Simulation summary

We ran PBEsol+SOC on L12 ZrIr3 and found that its superconducting temperature at other mu star (0.10) is 0.48 K and its superconducting temperature at other mu star (0.16) is 0.00 K.

We ran r2SCAN+rVV10 and r2SCAN on ZnGa2Te3Se [#1] (remark: signs depend on the cell's orientation) and found that its piezoelectric stress coefficient (e11) is -0.02 C/m², its piezoelectric stress coefficient (e12) is 0.00 C/m², its piezoelectric stress coefficient (e13) is 0.00 C/m², its piezoelectric stress coefficient (e14) is -0.04 C/m², its piezoelectric stress coefficient (e15) is -0.07 C/m² and its piezoelectric stress coefficient (e16) is 0.00 C/m².